r²SCAN run on La2FeIrSi4 (Amm2) (remark: With all its spins parallel, the crystal lies 47 meV per spin above this order in r2SCAN, which is far less than in the model. So its spins don't follow the model, and none of these values can be relied on) finished: mean Fe spin magnetic moment including the spin polarization it induces = 1.15 μB
r2SCAN+U run on Sr3CoTi2O9 (P-3m1, No. 164) finished: mean Co spin magnetic moment including the spin polarization it induces = 1 μB
r2SCAN+U run on CsEuFeO3 (Cmcm, No. 63) finished: mean Eu spin magnetic moment including the spin polarization it induces = 6.81 μB, mean Fe spin magnetic moment including the spin polarization it induces = 4.81 μB
r2SCAN+U run on EuBi2S4 (Pnma) finished: mean Eu spin magnetic moment including the spin polarization it induces = 6.98 μB
r2SCAN+U run on ScTiO3 (R-3, No. 148) finished: mean Ti spin magnetic moment including the spin polarization it induces = 1 μB
r2SCAN+U run on SrNi2(PO4)2 (R-3) finished: mean Ni spin magnetic moment including the spin polarization it induces = 2 μB
r²SCAN run on NiSnOS (P-1) (remark: Some of its fitted couplings may be false, so none of these values can be relied on) finished: mean Ni spin magnetic moment including the spin polarization it induces = 1.8 μB
r²SCAN run on ordered K1.5Na0.5OsO4 (P-3m1, No. 164) finished: mean Os spin magnetic moment including the spin polarization it induces = 2 μB
r2SCAN+U run on Ga2CrMoO6 (C2/c, No. 15) finished: mean Cr spin magnetic moment including the spin polarization it induces = 3 μB, mean Mo spin magnetic moment including the spin polarization it induces = 3 μB
r²SCAN run on TiNi4Pt3 (I4/mmm, No. 139) finished: mean Ti spin magnetic moment including the spin polarization it induces = 0.15 μB, mean Ni spin magnetic moment including the spin polarization it induces = 0.25 μB
r²SCAN run on Y2Sc6Zr (P6/mmm, No. 191) finished: mean Sc spin magnetic moment including the spin polarization it induces = 0.37 μB
r²SCAN run on NaAg2OsBr8 (P2/m, No. 10) finished: mean Os spin magnetic moment including the spin polarization it induces = 2.52 μB
r²SCAN run on Ca2Co(CN)2 (Ibam, No. 72) finished: mean Co spin magnetic moment including the spin polarization it induces = 0.60 μB
r²SCAN run on BaPtBi (P6_3/mmc, No. 194) finished: mean Pt spin magnetic moment including the spin polarization it induces = 0.25 μB
r²SCAN run on Ca2AgZnF8 (P-1) finished: mean Ag spin magnetic moment including the spin polarization it induces = 1 μB
r²SCAN run on LaCrS3 (Pnma, No. 62) finished: mean Cr spin magnetic moment including the spin polarization it induces = 3 μB
r²SCAN run on CaV2Ir2 (I4/mmm, No. 139) (remark: With all its spins parallel, the crystal lies 22 meV per spin above this order in r2SCAN, which is far less than in the model. So its spins don't follow the model, and none of these values can be relied on) finished: mean V spin magnetic moment including the spin polarization it induces = 0.94 μB
r²SCAN run on SrCaIrO6 (P-31c, No. 163) finished: mean Ir spin magnetic moment including the spin polarization it induces = 0.98 μB
r²SCAN run on BaMgRu2O8 (P-3, No. 147) finished: mean Ru spin magnetic moment including the spin polarization it induces = 2 μB
r²SCAN run on TlPt(SO4)2 (C2/m, No. 12) finished: mean Pt spin magnetic moment including the spin polarization it induces = 1 μB
r2SCAN+rVV10 run on C7H6CuMo2N4O7 (P-1) finished: mean Cu spin magnetic moment including the spin polarization it induces = 1 μB
r2SCAN+U run on CsCeCrO4 (Imma, No. 74) finished: mean Cr spin magnetic moment including the spin polarization it induces = 3 μB
r2SCAN+U run on Ca2CoHfO6 (P21/c) (remark: Some of its fitted couplings may be false, so none of these values can be relied on) finished: mean Co spin magnetic moment including the spin polarization it induces = 1 μB
r²SCAN run on Rb3KHg2F9 (P-3m1) finished: mean Hg spin magnetic moment including the spin polarization it induces = 0.35 μB
r²SCAN run on Ni3VTe4 (P-43m) finished: mean V spin magnetic moment including the spin polarization it induces = 2.37 μB
r2SCAN+U run on Ba3Hf2VO9 (C2/m, No. 12) finished: mean V spin magnetic moment including the spin polarization it induces = 1 μB
r²SCAN run on W2CrMn3 (R-3m, No. 166) finished: mean Cr spin magnetic moment including the spin polarization it induces = 1.46 μB, mean Mn spin magnetic moment including the spin polarization it induces = 2.15 μB
r²SCAN run on Gd2O2(SeO4) (I-42m) finished: mean Gd spin magnetic moment including the spin polarization it induces = 7 μB
r²SCAN run on MnAl5 (P6_322, No. 182) finished: mean Mn spin magnetic moment including the spin polarization it induces = 2.32 μB
r²SCAN run on TaFeGe (P4/nmm) finished: mean Fe spin magnetic moment including the spin polarization it induces = 2.69 μB
r²SCAN run on CoGaIO6 (P-31c, No. 163) finished: mean Co spin magnetic moment including the spin polarization it induces = 3 μB
r2SCAN+U+rVV10 run on RbWOBr4 (C2/m, No. 12) finished: mean W spin magnetic moment including the spin polarization it induces = 1 μB